According to DFT-LDA, CrTaNbC$_3$ in P3m1, no. 156 has a ρ$_{calc}$ of 10.05 g/cm3, a nearest-neighbor distance averaged over all atoms of 2.127 Å, an a-axis lattice constant of 3.090 Å, a unit-cell parameter c of 7.233 Å and an avg. NN distance at the Cr site (6 neighbors) of 2.073 Å.